Computed values

tetragonal hafnium sulfide (HfS) in I4_1md, (110)-oriented surface, slab thickness = 17.9 Å / HSE / valence band maximum below the vacuum level 2.96 eV
hexagonal lead sulfide (PbS) in P6_3/mmc, (11-20)-oriented surface, slab thickness = 12.2 Å / GGA-PBEsol / valence band maximum below the vacuum level 4.34 eV; vs measured: PbS (Fm-3m): ionisation energy 5 eV (photoemission threshold)
trigonal lead manganese oxide (PbMn2O6) in P-31m, (11-20)-oriented surface, slab thickness = 4.9 Å / HSE12s (remark: not the ground state; doubtful: this k-mesh is coarse for a metal) / valence band maximum below the vacuum level 8.04 eV
trigonal Hf2ZrSiC4 in P3m1, (11-20)-oriented surface, slab thickness = 8.7 Å / r²SCAN / valence band maximum below the vacuum level 3.60 eV